Relaxed structures from a DFT study of these cases:
- an O vacancy with added 2 F near the interface of monoclinic HfO2(001) on amorphous SiO2
- an O vacancy near the interface of monoclinic HfO2(001) on amorphous SiO2

They can include metastable forms and reference structures, such as a clean host or a free molecule. Learned potentials proposed many of the starting structures, and made any amorphous part.

A periodic cell (F2Hf50O177Si39, charge +2), relaxed in r2SCAN:
268
Lattice="11.4649 0 0 0.1224 11.5557 0 0 0 26.6217" pbc="T T T"
O 10.498 1.848 0.104
O 0.528 4.098 0.056
O 2.886 8.658 0.108
O 7.948 8.85 0.119
O 3.463 11.339 0.094
O 1.173 6.754 0.21
O 6.158 4.163 0.285
O 2.79 2.307 0.519
O 9.658 5.312 0.545
O 0.589 9.332 0.504
O 7.456 0.294 0.605
Hf 5.673 11.421 0.689
O 5.436 7.014 0.784
Hf 3.519 6.802 1.024
Hf 10.001 9.027 0.987
Hf 0.786 2.252 1.217
Hf 7.768 4.512 1.231
Hf 9.146 0.799 1.396
Hf 4.723 3.201 1.379
Hf 0.136 5.591 1.589
Hf 2.416 10.123 1.556
Hf 6.83 8 1.674
O 1.198 0.331 1.777
O 8.315 2.704 1.796
O 3.623 4.902 1.763
O 5.881 9.752 1.899
O 10.658 7.376 2.018
O 5.484 1.462 2.352
O 10.143 10.706 2.407
O 0.928 3.793 2.546
O 7.761 6.183 2.458
O 3.306 8.384 2.581
O 10.819 1.767 2.736
O 8.623 8.682 2.733
O 6.312 4.042 2.814
O 1.718 6.302 2.805
O 3.875 10.986 2.78
O 3.568 2.873 3.239
O 10.342 5.135 3.239
O 8.14 0.569 3.267
O 1.258 9.757 3.281
O 5.902 7.603 3.493
Hf 0.226 0.026 3.657
Hf 7.162 2.313 3.677
Hf 2.642 4.638 3.7
Hf 9.519 6.994 3.721
Hf 4.862 9.377 3.753
Hf 3.99 1.075 4.029
Hf 1.789 7.957 4.139
Hf 8.686 10.327 4.098
Hf 10.879 3.37 4.153
Hf 6.345 5.712 4.165
O 1.954 0.815 4.406
O 8.874 3.04 4.518
O 4.345 5.424 4.47
O 6.678 10.031 4.489
O 11.251 7.572 4.588
O 5.883 1.346 5.027
O 1.325 3.658 5.097
O 8.246 5.952 5.114
O 10.563 10.573 5.052
O 3.666 8.283 5.161
O 11.164 1.491 5.335
O 6.627 3.82 5.382
O 2.084 6.105 5.416
O 8.98 8.413 5.397
O 4.401 10.752 5.365
O 3.616 2.069 5.913
O 1.393 8.994 5.947
O 8.296 11.362 5.909
O 10.518 4.417 5.959
O 5.986 6.647 6.045
Hf 1.609 1.767 6.277
Hf 6.31 10.996 6.305
Hf 8.509 4.071 6.351
Hf 3.957 6.401 6.363
Hf 10.879 8.652 6.362
Hf 9.92 0.441 6.71
Hf 5.341 2.802 6.69
Hf 0.789 5.098 6.779
Hf 7.739 7.366 6.781
Hf 3.143 9.685 6.752
O 2.153 11.466 7.032
O 4.384 4.581 7.126
O 9.025 2.273 7.189
O 6.8 9.177 7.168
O 11.353 6.903 7.279
O 6.228 1.105 7.642
O 10.899 10.312 7.648
O 1.671 3.394 7.697
O 8.601 5.687 7.759
O 4.042 7.993 7.758
O 0.114 1.321 7.937
O 7.048 3.648 7.993
O 4.838 10.548 7.956
O 2.459 5.966 8.05
O 9.363 8.22 8.096
O 8.788 0.062 8.511
O 4.312 2.51 8.531
O 11.171 4.739 8.623
O 2.041 9.335 8.555
O 6.688 7.058 8.675
Hf 7.915 1.878 8.93
Hf 5.729 8.801 8.934
Hf 1.102 11.145 8.861
Hf 3.344 4.269 8.967
Hf 10.266 6.549 9.103
Hf 4.716 0.699 9.234
Hf 0.173 2.921 9.342
Hf 7.159 5.218 9.412
Hf 2.501 7.573 9.448
Hf 9.36 9.865 9.401
O 2.725 0.324 9.617
O 5.144 4.975 9.826
O 7.355 9.524 9.945
O 9.66 2.32 9.988
O 0.555 7.123 10.011
O 11.247 10.198 10.207
O 6.571 0.857 10.251
O 2.028 3.209 10.261
O 9.022 5.341 10.345
O 4.371 7.808 10.36
F 4.963 10.329 10.448
O 0.523 1.065 10.497
O 7.348 3.315 10.535
O 2.888 5.603 10.649
O 9.759 7.904 10.818
O 4.326 1.643 11.05
O 8.995 11.021 11.15
O 11.249 3.866 11.243
O 2.13 8.791 11.226
Hf 2.37 1.193 11.52
O 6.817 6.169 11.526
Hf 9.205 3.672 11.594
Hf 4.815 5.925 11.612
Hf 10.607 0.234 11.711
Hf 6.145 2.175 11.816
Hf 0.168 8.253 11.797
Hf 7.238 10.324 11.911
Hf 1.55 4.559 11.954
F 5.956 8.63 11.973
Hf 3.951 9.309 12.019
O 3.063 11.043 12.232
O 5.072 3.937 12.414
Hf 8.486 7.073 12.53
O 1.495 6.753 12.558
O 11.17 10.063 12.717
O 2.556 2.895 12.789
O 8.265 9.007 12.833
O 7.278 0.692 12.929
O 9.697 1.723 12.895
O 0.763 0.542 13.039
O 7.651 3.111 13.047
O 9.419 5.049 13.067
O 3.965 7.541 13.081
O 5.436 10.678 13.089
O 3.295 5.201 13.306
O 10.576 7.149 13.332
O 4.824 1.771 13.549
Si 3.965 3.351 13.513
Si 8.274 1.759 13.71
O 0.518 4.764 13.654
Si 2.699 6.686 13.655
Si 10.661 5.597 13.996
O 1.579 9.412 14.068
Si 0.618 10.828 14.09
Si 4.967 0.246 14.218
O 7.992 6.835 14.44
O 10.616 10.705 14.911
O 3.73 11.317 14.89
O 3.899 3.518 15.081
O 2.265 7.137 15.14
O 8.153 1.718 15.323
O 6.014 0.335 15.429
Si 1.655 8.604 15.505
O 1.314 11.552 15.47
O 10.46 5.36 15.579
O 8.979 8.855 15.837
Si 8.128 7.469 15.914
O 0.144 8.556 16.045
Si 10.363 9.609 16.095
Si 2.723 11.091 16.119
Si 6.836 1.427 16.29
O 5.972 2.787 16.525
Si 4.556 3.598 16.541
O 6.659 7.769 16.471
O 2.607 9.495 16.464
O 4.716 5.173 16.84
O 8.822 6.546 17.067
Si 10.19 5.691 17.151
O 3.101 0.337 17.401
O 3.449 2.965 17.52
O 10.349 10.365 17.498
O 7.172 0.767 17.72
O 11.442 6.55 17.71
O 4.456 7.729 17.691
Si 5.97 8.325 17.811
O 6.246 9.911 17.824
Si 4.099 6.164 17.972
O 2.512 5.975 18.085
O 10.047 4.471 18.238
Si 2.948 1.663 18.321
O 1.401 1.765 18.743
Si 7.012 11.041 18.703
Si 1.125 6.323 18.825
Si 10.072 10.558 19.076
O 6.548 7.749 19.223
O 4.852 5.722 19.333
O 8.463 10.6 19.293
O 10.703 0.348 19.527
O 3.93 1.544 19.574
O 1.326 7.665 19.679
Si 10.693 4.304 19.753
O 0.639 5.105 19.768
Si 0.345 1.446 19.935
O 10.744 9.335 19.902
O 5.986 11.322 19.916
Si 6.06 6.478 20.094
O 10.964 2.785 20.186
O 7.312 5.5 20.324
Si 0.716 8.886 20.513
O 1.81 10.093 20.47
Si 4.8 0.731 20.652
O 9.739 4.901 20.915
O 1.198 0.967 21.244
O 5.747 1.767 21.437
Si 8.271 5.032 21.538
O 5.443 6.874 21.549
Si 2.209 11.2 21.603
O 3.812 11.506 21.573
O 5.166 4.236 22.002
O 7.693 3.601 22.101
O 0.515 8.466 22.069
Si 6.19 3.02 22.325
Si 5.007 5.733 22.606
O 8.258 6.176 22.715
O 1.732 10.577 23.047
O 3.52 5.881 23.162
Si 0.75 9.314 23.42
O 6.03 2.477 23.858
O 5.971 5.826 23.908
Si 7.37 6.591 24.017
O 10.793 9.796 24.004
O 10.133 0.696 24.331
O 7.102 8.159 24.279
O 11.223 2.991 24.415
O 1.696 4.68 24.373
O 8.284 10.407 24.5
O 3.528 1.444 24.59
Si 3.198 5.18 24.587
O 1.352 8.377 24.595
O 10.697 5.512 24.761
Si 9.809 10.765 24.806
Si 4.808 2.444 24.885
O 4.131 3.903 24.965
Si 0.313 4.363 25.064
Si 11.091 1.615 25.2
O 8.129 6.027 25.35
Si 7.278 9.412 25.297
O 1.128 1.082 25.678
O 5.955 10.211 25.735
O 3.401 6.209 25.775
Si 9.679 6.221 25.787
Si 2.76 1.105 25.977
O 10.138 7.73 26.022
Si 1.393 8.236 26.19
O 5.232 1.847 26.36
O 9.954 10.782 26.438

A periodic cell (F2Hf50O177Si39, charge +3, net moment 1 μB), relaxed in r2SCAN:
268
Lattice="11.4649 0 0 0.1224 11.5557 0 0 0 26.6217" pbc="T T T"
O 0.541 4.066 0.037
O 10.493 1.798 0.113
O 1.233 6.717 0.114
O 2.937 8.624 0.098
O 7.96 8.801 0.111
O 3.453 11.308 0.089
O 6.164 4.136 0.308
O 2.79 2.275 0.544
O 9.675 5.258 0.536
O 0.63 9.267 0.492
O 7.465 0.231 0.613
O 5.389 7.003 0.733
Hf 5.695 11.38 0.683
Hf 10.014 8.984 0.974
Hf 3.512 6.802 1.127
Hf 0.787 2.196 1.212
Hf 7.781 4.451 1.229
Hf 9.135 0.743 1.399
Hf 4.747 3.164 1.397
Hf 0.122 5.52 1.591
Hf 6.82 7.946 1.641
Hf 2.43 10.097 1.552
O 1.2 0.28 1.782
O 8.33 2.65 1.822
O 3.649 4.877 1.778
O 5.891 9.702 1.908
O 10.697 7.322 2.006
O 5.491 1.422 2.38
O 7.759 6.14 2.435
O 10.156 10.65 2.419
O 0.93 3.754 2.537
O 3.309 8.343 2.587
O 10.837 1.716 2.748
O 8.629 8.626 2.714
O 6.326 3.99 2.827
O 1.734 6.274 2.766
O 3.883 10.938 2.791
O 10.346 5.079 3.219
O 8.147 0.509 3.277
O 3.567 2.833 3.257
O 1.274 9.713 3.291
O 5.885 7.54 3.464
Hf 7.17 2.254 3.677
Hf 2.642 4.589 3.695
Hf 9.517 6.948 3.7
Hf 0.353 11.529 3.665
Hf 4.881 9.333 3.757
Hf 3.998 1.031 4.036
Hf 1.778 7.917 4.149
Hf 8.697 10.268 4.097
Hf 10.88 3.308 4.155
Hf 6.349 5.66 4.153
O 1.96 0.761 4.418
O 8.881 2.976 4.536
O 4.345 5.37 4.473
O 6.688 9.973 4.498
O 11.246 7.535 4.58
O 5.89 1.291 5.045
O 1.326 3.598 5.099
O 8.247 5.903 5.093
O 10.576 10.513 5.077
O 3.665 8.235 5.162
O 11.167 1.438 5.35
O 6.631 3.77 5.392
O 2.077 6.046 5.397
O 8.974 8.362 5.376
O 4.406 10.698 5.376
O 3.621 2.009 5.931
O 10.516 4.368 5.948
O 8.306 11.31 5.913
O 5.982 6.602 6.033
O 1.396 8.919 5.984
Hf 1.616 1.71 6.285
Hf 8.512 4.015 6.348
Hf 3.957 6.344 6.347
Hf 6.317 10.951 6.309
Hf 10.869 8.6 6.362
Hf 9.925 0.392 6.722
Hf 5.351 2.748 6.695
Hf 0.787 5.032 6.767
Hf 7.732 7.322 6.759
Hf 3.155 9.633 6.759
O 2.137 11.396 7.048
O 4.393 4.531 7.134
O 9.044 2.231 7.22
O 11.326 6.826 7.243
O 6.787 9.123 7.168
O 6.239 1.053 7.661
O 1.678 3.337 7.704
O 8.584 5.645 7.735
O 10.911 10.257 7.695
O 4.041 7.929 7.764
O 0.119 1.269 7.963
O 7.051 3.591 8.005
O 2.454 5.904 8.029
O 4.835 10.501 7.962
O 9.356 8.186 8.053
O 8.786 0.013 8.5
O 4.326 2.462 8.541
O 11.155 4.657 8.614
O 2.082 9.292 8.62
O 6.684 7.007 8.68
Hf 7.925 1.823 8.948
Hf 5.727 8.747 8.935
Hf 1.114 11.089 8.875
Hf 3.334 4.197 8.953
Hf 10.226 6.475 9.049
Hf 4.721 0.652 9.24
Hf 0.16 2.863 9.364
Hf 7.129 5.16 9.407
Hf 2.509 7.481 9.421
Hf 9.343 9.815 9.391
O 2.721 0.314 9.603
O 5.12 4.912 9.858
O 0.527 7.063 9.936
O 7.361 9.511 9.921
O 9.664 2.244 10.057
O 11.274 9.986 10.231
O 6.571 0.8 10.272
O 2.018 3.136 10.274
O 8.999 5.247 10.293
O 4.362 7.754 10.38
F 4.969 10.292 10.437
O 0.496 0.945 10.525
O 7.334 3.257 10.546
O 2.852 5.548 10.629
O 9.665 7.801 10.735
O 4.328 1.584 11.074
O 9.018 11.068 11.098
O 11.257 3.807 11.286
O 2.114 8.634 11.278
Hf 2.372 1.121 11.524
Hf 9.189 3.672 11.61
Hf 4.784 5.868 11.636
O 6.784 6.113 11.556
Hf 11.509 8.183 11.669
Hf 10.557 0.335 11.816
Hf 6.143 2.14 11.819
F 6.005 8.613 11.934
Hf 7.264 10.349 11.877
Hf 1.59 4.502 11.952
Hf 4.008 9.296 12.033
O 3 10.95 12.18
O 11.05 9.996 12.424
O 5.02 3.867 12.451
O 1.492 6.869 12.492
Hf 8.406 7.097 12.552
O 2.547 2.845 12.821
O 8.294 9.042 12.78
O 7.299 0.699 12.941
O 9.684 1.795 12.969
O 9.415 5.075 13.045
O 0.732 0.633 13.126
O 7.607 3.127 13.069
O 3.974 7.596 13.141
O 5.456 10.632 13.092
O 3.244 5.285 13.262
O 10.524 7.202 13.287
Si 3.982 3.179 13.544
O 4.797 1.667 13.597
O 0.565 4.965 13.611
Si 2.673 6.758 13.652
Si 8.242 1.795 13.754
Si 10.632 5.67 13.973
O 1.498 9.705 14.18
Si 4.991 0.141 14.275
Si 0.773 11.196 14.4
O 7.996 6.898 14.46
O 10.669 10.888 14.807
O 3.79 11.159 14.978
O 3.875 3.542 15.067
O 2.136 7.283 15.074
O 6.071 0.288 15.443
O 8.154 1.734 15.359
O 10.435 5.39 15.544
Si 1.536 8.735 15.516
O 1.345 0.261 15.733
O 8.876 9.085 15.678
Si 8.159 7.631 15.889
O 11.467 8.667 15.988
Si 10.279 9.789 15.987
Si 6.835 1.417 16.314
Si 2.827 11.093 16.275
O 5.952 2.769 16.481
Si 4.554 3.601 16.528
O 6.698 7.813 16.507
O 2.483 9.524 16.573
O 4.745 5.17 16.823
O 8.991 6.823 17.031
Si 10.254 5.824 17.111
O 10.263 10.535 17.4
O 3.344 0.299 17.521
O 3.46 2.952 17.507
O 0.129 6.583 17.594
O 4.488 7.726 17.7
O 7.154 0.796 17.758
Si 5.991 8.344 17.848
O 6.234 9.933 17.863
Si 4.155 6.156 17.977
O 2.579 5.94 18.114
O 10.033 4.641 18.224
Si 3.034 1.661 18.367
O 1.465 1.673 18.708
Si 7.004 11.063 18.739
Si 1.191 6.371 18.794
Si 10.067 10.615 19.007
O 4.92 5.702 19.324
O 6.56 7.771 19.265
O 8.465 10.62 19.298
O 10.696 0.387 19.51
O 1.399 7.734 19.615
O 3.981 1.667 19.653
Si 10.701 4.383 19.717
O 0.626 5.215 19.767
O 10.787 9.363 19.751
Si 0.362 1.472 19.884
O 5.975 11.353 19.946
O 11.02 2.847 20.038
Si 6.084 6.484 20.12
O 7.341 5.519 20.358
Si 0.737 8.942 20.432
O 1.808 10.169 20.432
Si 4.811 0.769 20.702
O 9.758 4.877 20.934
O 1.177 1.03 21.233
O 5.782 1.743 21.532
Si 8.296 5.03 21.563
O 5.427 6.855 21.569
Si 2.185 11.258 21.587
O 3.79 11.551 21.584
O 5.151 4.22 22.041
O 0.509 8.512 21.989
O 7.7 3.613 22.137
Si 6.204 3.027 22.378
Si 5.011 5.721 22.636
O 8.287 6.168 22.745
O 1.687 10.619 23.019
O 3.53 5.881 23.23
Si 0.741 9.323 23.364
O 6.046 2.525 23.926
O 5.982 5.806 23.93
Si 7.381 6.574 24.032
O 10.776 9.725 23.989
O 10.149 0.63 24.33
O 1.66 4.573 24.308
O 7.102 8.138 24.278
O 11.165 2.937 24.418
O 1.403 8.401 24.535
O 8.278 10.386 24.517
O 3.528 1.467 24.601
Si 3.132 5.1 24.579
O 10.693 5.472 24.745
Si 9.814 10.706 24.807
Si 4.815 2.446 24.932
Si 0.281 4.3 25.044
O 4.122 3.916 25.051
Si 11.081 1.561 25.207
Si 7.274 9.385 25.3
O 8.128 6.011 25.374
O 1.133 1.074 25.694
O 5.941 10.157 25.745
O 3.164 6.157 25.824
Si 9.686 6.178 25.784
Si 2.771 1.089 25.985
O 10.18 7.673 26.03
Si 1.459 8.249 26.125
O 5.224 1.809 26.389
O 9.989 10.718 26.436

A periodic cell (F2Hf50O177Si39, charge +4), relaxed in r2SCAN:
268
Lattice="11.4649 0 0 0.1224 11.5557 0 0 0 26.6217" pbc="T T T"
O 0.543 4.063 0.046
O 10.51 1.799 0.092
O 2.88 8.621 0.117
O 7.948 8.81 0.117
O 3.477 11.302 0.098
O 1.152 6.732 0.172
O 6.135 4.109 0.262
O 2.796 2.259 0.532
O 0.579 9.299 0.482
O 7.451 0.253 0.608
O 9.662 5.253 0.552
Hf 5.653 11.373 0.709
O 5.403 6.941 0.804
Hf 9.992 8.979 0.986
Hf 3.48 6.762 1.066
Hf 0.789 2.207 1.209
Hf 7.757 4.466 1.209
Hf 9.161 0.756 1.391
Hf 4.702 3.155 1.401
Hf 0.126 5.542 1.584
Hf 2.408 10.084 1.564
Hf 6.816 7.945 1.662
O 1.194 0.285 1.78
O 8.291 2.649 1.761
O 3.601 4.848 1.764
O 5.863 9.693 1.89
O 10.655 7.331 2.008
O 5.475 1.405 2.359
O 7.752 6.128 2.441
O 10.14 10.654 2.4
O 0.92 3.745 2.544
O 3.295 8.337 2.59
O 10.806 1.719 2.724
O 8.606 8.632 2.716
O 6.3 3.99 2.794
O 1.722 6.267 2.783
O 3.873 10.937 2.782
O 10.349 5.094 3.237
O 8.143 0.526 3.262
O 3.566 2.823 3.262
O 1.256 9.71 3.293
O 5.901 7.554 3.49
Hf 7.142 2.256 3.668
Hf 2.62 4.585 3.704
Hf 9.503 6.945 3.708
Hf 0.335 11.531 3.657
Hf 4.849 9.32 3.76
Hf 3.973 1.016 4.045
Hf 10.864 3.316 4.147
Hf 8.669 10.273 4.091
Hf 6.331 5.654 4.152
Hf 1.772 7.906 4.155
O 1.941 0.757 4.415
O 8.854 3.008 4.485
O 4.329 5.38 4.456
O 6.659 9.994 4.476
O 11.234 7.538 4.576
O 5.87 1.289 5.029
O 1.311 3.593 5.104
O 8.229 5.9 5.099
O 10.553 10.514 5.053
O 3.654 8.227 5.171
O 11.148 1.439 5.326
O 6.602 3.763 5.367
O 2.061 6.038 5.403
O 8.948 8.359 5.368
O 4.376 10.687 5.379
O 3.6 1.986 5.942
O 8.28 11.289 5.908
O 10.497 4.351 5.959
O 5.968 6.573 6.043
O 1.385 8.899 6.003
Hf 1.592 1.697 6.286
Hf 8.483 4.027 6.332
Hf 3.944 6.341 6.348
Hf 6.291 10.942 6.305
Hf 10.848 8.598 6.353
Hf 9.902 0.399 6.695
Hf 5.331 2.743 6.688
Hf 0.763 5.027 6.771
Hf 7.715 7.318 6.764
Hf 3.135 9.625 6.78
O 2.1 11.375 7.038
O 8.98 2.221 7.143
O 4.349 4.514 7.12
O 11.312 6.823 7.246
O 6.739 9.103 7.15
O 6.207 1.046 7.642
O 1.664 3.329 7.706
O 8.568 5.639 7.747
O 10.883 10.262 7.661
O 4.018 7.913 7.774
O 0.092 1.273 7.945
O 7.018 3.606 7.987
O 2.432 5.902 8.031
O 9.342 8.184 8.027
O 4.81 10.493 7.965
O 8.783 0.048 8.478
O 4.331 2.466 8.556
O 11.181 4.679 8.65
O 6.66 7.006 8.699
O 2.084 9.288 8.701
Hf 7.904 1.845 8.913
Hf 3.304 4.172 8.942
Hf 5.7 8.745 8.939
Hf 1.077 11.083 8.878
Hf 10.22 6.486 9.059
Hf 4.703 0.643 9.239
Hf 9.345 9.839 9.333
Hf 0.147 2.845 9.364
Hf 7.118 5.159 9.416
Hf 2.445 7.431 9.412
O 2.701 0.329 9.573
O 7.351 9.55 9.847
O 9.633 2.371 9.921
O 5.072 4.92 9.856
O 0.482 7.141 9.971
O 11.247 10.035 10.218
O 6.572 0.813 10.25
O 2.041 3.079 10.278
O 8.983 5.281 10.322
O 4.264 7.773 10.424
F 4.992 10.3 10.441
O 0.475 0.933 10.528
O 7.309 3.27 10.535
O 2.762 5.536 10.633
O 9.574 7.866 10.697
O 4.327 1.528 11.107
O 9.012 11.056 11.067
O 11.274 3.739 11.321
Hf 2.352 1.075 11.515
Hf 9.204 3.645 11.595
Hf 4.746 5.842 11.629
O 6.732 6.079 11.567
O 2.055 8.44 11.582
Hf 11.295 8.365 11.695
Hf 6.153 2.131 11.801
F 6.049 8.581 11.819
Hf 7.276 10.351 11.815
Hf 10.612 0.134 11.853
Hf 1.621 4.395 11.953
Hf 4.091 9.298 12.084
O 2.955 10.85 12.073
O 4.975 3.828 12.468
Hf 8.349 7.081 12.541
O 1.586 7.352 12.474
O 10.97 9.977 12.722
O 8.26 9.029 12.758
O 7.278 0.674 12.919
O 9.687 1.705 12.895
O 2.554 2.788 12.867
O 7.637 3.094 13.04
O 9.441 5.051 13.031
O 0.793 0.62 13.139
O 5.48 10.573 13.096
O 3.177 5.403 13.177
O 10.44 7.242 13.253
O 4.052 7.662 13.255
O 0.643 5.258 13.451
O 4.814 1.587 13.639
Si 4.01 3.057 13.565
Si 8.271 1.748 13.713
Si 2.719 6.857 13.701
Si 10.643 5.722 13.916
Si 5.052 0.063 14.311
O 1.56 9.749 14.274
O 7.979 6.893 14.45
Si 0.822 11.231 14.454
O 3.896 3.589 15.034
O 3.882 11.036 15.029
O 10.749 11.011 15.013
O 2.139 7.303 15.122
O 8.184 1.718 15.323
O 6.151 0.229 15.449
O 10.517 5.384 15.486
Si 1.549 8.764 15.583
O 8.915 9.099 15.627
O 1.48 0.339 15.729
Si 8.202 7.645 15.864
O 11.473 8.672 16.019
Si 10.299 9.805 16.032
Si 6.88 1.403 16.297
Si 2.891 11.085 16.313
O 5.956 2.735 16.43
Si 4.576 3.598 16.504
O 6.76 7.829 16.52
O 2.468 9.545 16.672
O 4.778 5.163 16.816
O 9.071 6.831 16.972
Si 10.322 5.816 17.058
O 3.432 0.303 17.542
O 3.475 2.948 17.476
O 0.209 6.553 17.543
O 10.198 10.45 17.488
O 4.545 7.726 17.693
O 7.195 0.81 17.757
Si 6.042 8.355 17.854
O 6.277 9.946 17.864
Si 4.214 6.156 17.976
O 10.074 4.653 18.19
O 2.641 5.954 18.153
Si 3.068 1.668 18.364
O 1.497 1.637 18.699
Si 7.013 11.091 18.749
Si 1.228 6.372 18.784
Si 10.043 10.61 19.085
O 5 5.697 19.307
O 6.613 7.787 19.27
O 8.447 10.663 19.386
O 10.71 0.386 19.513
O 1.371 7.751 19.593
O 3.987 1.725 19.672
Si 10.73 4.389 19.691
O 0.653 5.22 19.753
Si 0.385 1.47 19.872
O 10.76 9.376 19.856
O 5.943 11.375 19.918
O 11.052 2.85 19.996
Si 6.143 6.494 20.117
O 7.4 5.534 20.364
O 1.808 10.161 20.45
Si 0.738 8.934 20.464
Si 4.806 0.795 20.703
O 9.797 4.869 20.925
O 1.174 1.024 21.237
O 5.809 1.728 21.541
O 3.664 0.014 21.58
Si 8.341 5.022 21.568
O 5.466 6.858 21.556
Si 2.187 11.256 21.599
O 5.197 4.213 22.005
O 0.541 8.485 22.017
O 7.74 3.601 22.129
Si 6.241 3.024 22.368
Si 5.028 5.711 22.602
O 8.319 6.146 22.77
O 1.699 10.612 23.033
O 3.543 5.863 23.171
Si 0.756 9.313 23.383
O 6.076 2.529 23.921
O 5.986 5.788 23.912
Si 7.384 6.549 24.036
O 10.786 9.739 23.992
O 10.152 0.649 24.32
O 1.678 4.68 24.347
O 7.106 8.118 24.29
O 11.245 2.945 24.404
O 8.281 10.374 24.491
O 3.57 1.422 24.607
Si 3.183 5.158 24.577
O 1.376 8.383 24.564
O 10.672 5.455 24.759
Si 9.812 10.723 24.784
Si 4.831 2.446 24.909
O 4.102 3.885 24.996
Si 0.31 4.324 25.052
Si 11.109 1.569 25.186
Si 7.284 9.376 25.292
O 8.104 5.983 25.398
O 1.147 1.043 25.674
O 5.968 10.185 25.742
O 3.34 6.181 25.793
Si 9.668 6.162 25.795
Si 2.775 1.068 25.976
O 10.125 7.677 26.019
Si 1.399 8.22 26.155
O 5.243 1.825 26.384
O 9.936 10.739 26.427
